Q: What does r²SCAN give for tetragonal Rb2ZnHfO4 [I-4, tetragonal]?
A: The density ρ is 5.42 g cm⁻³, the energy above the convex hull of competing phases is 56 meV per atom and the E_coh per atom is 4.96 eV atom⁻¹.